Formula, Space group, Functional, Result
KAlF₄, P4/mbm, DD-r2SCANH, calculated E_gap 13.7 eV
YMo₂Ga₄, I4/mmm, DFT (r2SCAN), volume per atom 17 A^3/atom
BaAg₂GaS₄, I4̄2m, r2SCAN+rVV10, E_form -1.0 eV/atom
LaCo2Ni2B4, P-4, DFT (r2SCAN), E_form -0.4 eV/atom
LiHgAsO₄, I4̄, DFT (r2SCAN), crystallographic density D_x 5.60 g/cm³; energy relative to competing phases 39 meV per atom; E_coh 3.67 eV/atom
Heusler Rh₂MnPb, -, DFT (r2SCAN), E_form -0.3 eV/atom
Nb₂P₅, C2/m, DFT (r2SCAN), volume per atom 16 A^3/atom
In₂W₃O₁₂, R3, DFT-PBE, net magnetization 0.0 μB/atom